{"formula": "Pd5GaAl2", "sg": "Pbam", "xc": "r²SCAN", "average volume per atom [A^3/atom]": 14}
{"formula": "Cs3La3PuTe8", "sg": "R-3m", "xc": "r²SCAN+rVV10", "average volume per atom [A^3/atom]": 45}
{"formula": "C12H8Br2N4Ni", "sg": "Fdd2", "xc": "r²SCAN+rVV10", "average volume per atom [A^3/atom]": 12}
{"formula": "Ba3Sc2H2O5", "sg": "I4/mmm", "xc": "r²SCAN", "average volume per atom [A^3/atom]": 16}